DFT results

According to PET-OMat-S (machine-learned potential), Si at the Al position in ordered Rb₀.₅K₀.₅AlF₄ (Cmmm) (substituted fraction x = 1/4) has a substitutional energy of 5.08 eV. At the DFT (LDA) level, In at the Hg position in wurtzite mercury(II) sulfide (substituted fraction x = 1/18) (remark: doubtful: it includes the strain energy of another functional's geometry) shows a substitutional energy of -0.55 eV. At the rSCAN level, Pb at the Sr position in ordered Sr₀.₅Ca₀.₅TiO₃ (I-42m) (substituted fraction x = 1/4) (remark: doubtful: it includes the strain energy of another functional's geometry) shows a substitutional energy of 4.72 eV. At the DFT-r2SCAN level, Ge at the N position (site 6 of 6) in In₂GaAl₃N₆ (P3m1) (substituted fraction x = 1/18) shows a substitutional energy of 5.10 eV. According to PET-OMat-S (machine-learned potential), Si at the In position (site 1 of 2) in InGaAlN₃ (Cm) (substituted fraction x = 1/6) has a substitutional energy of -2.37 eV. At the DFT-PBEsol level, N at the C position (site 3 of 5) in Si₆C₅Ge (P1) (substituted fraction x = 1/10) (remark: doubtful: it includes the strain energy of another functional's geometry) shows a substitutional energy of -0.58 eV. According to DFT (LDA), O at the N position in δ-titanium(III) nitride (substituted fraction x = 1/16) (remark: doubtful: it includes the strain energy of another functional's geometry) has a substitutional energy of -1.48 eV. According to DFT-PBEsol, Ga at the Al position in alpha-sodium aluminum dioxide (substituted fraction x = 1/16) has a substitutional energy of 2.91 eV.